compound & symmetry & system & method & result & measured \\
\hline
AuGaS$_2$ & I$\bar{4}$2d & - & PET-OMat-S+D3(BJ) (machine-learned potential) & lowest zone-center optical phonon frequency (negative if imaginary) -31.76 cm-1 & - \\
Ca2Y3TiO8 & Cm & on the lattice of Ca2Y3LuO8 & r²SCAN & mean nearest-neighbor separation 2.205 angstrom; avg. NN distance at the Ti site (6 neighbors) 2.150 angstrom & - \\
MgGa$_2$HfO$_6$ & R3 & uniaxial [0001] strain of +3% & HSE06 & calculated lowest direct bandgap 5.200 eV; energy relative to the unstrained structure 6.899 meV per atom; axial stress under uniaxial loading (tensile positive) 7.193 GPa & - \\
Pb$_2$Mg$_2$SSe$_3$ & P4mm & - & PBEsol & average volume per atom 24.1 Å3/atom & - \\
V$_5$MnNi$_4$ & P4/mmm & - & PBEsol+DMFT & maximum long-time d-shell magnetic moment in the paramagnetic phase 1.807 Bohr magnetons; highest instantaneous on-site magnetic moment of the d electrons 2.669 Bohr magnetons; quasiparticle mass enhancement 1/Z 2.053 & - \\
AgCa$_2$AlTe$_4$ & I$\bar{4}$2m & - & MACE-MPA-0 (machine-learned potential) & lowest zone-center optical phonon frequency (negative if imaginary) 16.68 cm-1 & - \\
Ge$_2$S$_3$H$_2$ & R$\bar{3}$ & under 3 GPa & TASK & calculated energy gap 3.07 eV & - \\
Na$_2$Sc$_2$SbCl$_5$ & I4/mmm & under 1 GPa & r2SCAN+D3(BJ) & average volume per atom 24.5 Å3/atom & - \\
Ba$_2$Ag$_4$In$_3$Ga & P$\bar{4}$m2 & - & PBEsol & calculated density 7.375 g/cm³; mean nearest-neighbor separation 2.932 angstrom; unit cell dimension a 4.735 angstrom; unit-cell parameter c 11.25 angstrom; average distance from the Ag site to its first coordination shell 2.764 angstrom & - \\
Pb$_3$O$_2$Br$_2$ & C2/m & - & PBEsol & calculated lowest direct bandgap 1.426 eV & - \\
orthorhombic bismuth sulphide & - & under 2 GPa & rev-vdW-DF2 & calculated lowest direct bandgap 1.155 eV & Bi2S3 (Pnma): smallest direct gap 1.7 eV (electrodeposited film) \\
Fe6GaCd & P4/mmm & - & r²SCAN & magnetic moment per atom 1.92 μB per atom & - \\